{"compound": "Ra2SrPtO6 (110) surface", "space_group": "Fm-3m", "system": "slab thickness = 6.1 Å", "method": "HSE03", "remark": "doubtful", "theoretical E_g (direct) [eV]": 0.372}
{"compound": "Ti6VSb2", "space_group": "P-62m", "system": "neutral nitrogen interstitial (N_i), 27 atoms per supercell, pure elements as reference", "method": "r2SCAN+SOC", "remark": "doubtful: it includes the strain energy of another functional's geometry", "E_f [eV]": -2.93}
{"compound": "Y2Ni4Ga3Si", "space_group": "P-4m2", "system": "neutral nickel-on-gallium antisite defect (NiGa) (4-fold site), 30-atom simulation cell", "method": "SOGGA", "density of states within about 0.4 eV of the Fermi energy [states/eV per atom]": 0.682}
{"compound": "MgPb3SnS5 (11-20) surface", "space_group": "R3m", "system": "slab thickness = 6.1 Å", "method": "hybrid DFT (HSE06)", "ionization potential [eV]": 4.67}
{"compound": "YNiZn11", "space_group": "P-1", "system": "neutral Zn vacancy (next to 10 Zn), 26-atom cell, from the pure elements", "method": "SevenNet-l3i5 (machine-learned potential)", "E_f [eV]": 0.40}
{"compound": "Mg2Zn2SiGeO8", "space_group": "Cm", "method": "DFT-PBEsol", "cell volume per atom [Å³ per atom]": 11.4}
{"compound": "BaNi3Ga2 (001) surface", "space_group": "P-1", "system": "slab thickness = 13.9 Å", "method": "hybrid DFT (HSE06)", "theoretical band gap [eV]": 0.00}
{"compound": "BaAg3In4", "space_group": "P4/mmm", "system": "neutral In vacancy, 32-atom cell", "method": "hybrid DFT (HSE06)", "density of states within about 0.4 eV of the Fermi energy [states/eV per atom]": 0.393}
{"compound": "Cd2GeAs4", "space_group": "Pnma", "system": "cadmium-site mercury (HgCd), sublattice concentration 1/8", "method": "DFT (LDA)", "energy of substitution [eV]": 0.32}
{"compound": "WMo2VSe8", "space_group": "P3m1", "system": "molybdenum-site bismuth (Bi_Mo) (site 2 of 2), sublattice concentration 1/6", "method": "rVV10", "density of states within about 0.4 eV of the Fermi energy [states/eV per atom]": 0.275, "spin polarisation in the vicinity of the Fermi level [%]": -16.26, "net spin magnetization integrated over the cell [μ_B]": 2.762, "largest local magnetic moment (spin contribution) [μ_B]": 0.941}
{"compound": "PdTl2F6", "space_group": "P-3m1", "method": "hybrid DFT (HSE06)", "theoretical band gap [eV]": 3.66}
{"compound": "Pt2CuZn", "space_group": "P4/mmm", "system": "neutral vacant platinum site (VPt), 32 atoms per supercell, pure elements as reference", "method": "MACE-MPA-0 (machine-learned potential)", "E_f [eV]": 1.46}
{"compound": "Ba2Rh", "space_group": "P-3m1", "system": "neutral vacant barium site (VBa) (site 1 of 3), in the barium-rich limit, using a cell of 36 atoms", "method": "PET-MAD-S 1.6 (machine-learned potential)", "E_f [eV]": 2.40}
{"compound": "PtAuAg2", "space_group": "C2/m", "system": "(010) surface, 7.1 Å film", "method": "DFT-PBEsol", "workfunction [eV]": 4.72}
{"compound": "CdZn7S7Se", "space_group": "Pm", "method": "r2SCAN0", "theoretical largest eigenvalue gap in the neighborhood of the Fermi level [eV]": 3.482, "theoretical occupied-unoccupied gap [eV]": 3.482}
{"compound": "Ni3Al2", "space_group": "Fdd2", "method": "HSE12s", "density of states within about 0.4 eV of the Fermi energy [states/eV per atom]": 0.358}